| compound | symmetry | functional | remark | elastic constant C44 [GPa] | Poisson's ratio (Hill average) | longitudinal speed of sound in a polycrystal [km/s] | transverse speed of sound in a polycrystal [km/s] | elastic Debye temperature [K] |
|---|---|---|---|---|---|---|---|---|
| MgCd₃Zn₃Se₇ | R3m | PET-OMat-S (machine-learned potential) | - | 16.56 | 0.323 | 3.856 | 1.970 | 219.8 |
| NiAu4Cu | P4/mmm | EAM (force field) | - | 59.97 | 0.389 | 3.455 | 1.474 | 200.4 |
| Ca₂AuO₂Br | R-3m | SevenNet-0 (machine-learned potential) | - | 13.64 | 0.337 | 4.055 | 2.009 | 244.6 |
| Mn2IrGe | P4/mmm | PET-OMat-S (machine-learned potential) | - | 90.62 | 0.285 | 4.504 | 2.470 | 345.1 |
| Mg₂La₃In | P4/mmm | SevenNet-0 (machine-learned potential) | - | 16.86 | 0.392 | 3.186 | 1.341 | 143.5 |
| MgCu2B2 | I4/mmm | MACE-MPA-0 (machine-learned potential) | - | 57.94 | 0.273 | 5.682 | 3.175 | 479.1 |
| CsYSe2 | R-3m | PET-OMAD-S (machine-learned potential) | - | 27.08 | 0.241 | 3.688 | 2.155 | 226.2 |
| ordered MnS₀.₄Te₀.₆ | R3m | PET-OMat-S (machine-learned potential) | not the ground state | 8.21 | 0.343 | 3.079 | 1.507 | 167.1 |